Calculated properties

* trigonal CeAg2N2 (P-3m1, #164), ε_biax = -2.4% in the (0001) plane: optB88-vdW calculated band gap 0.00 eV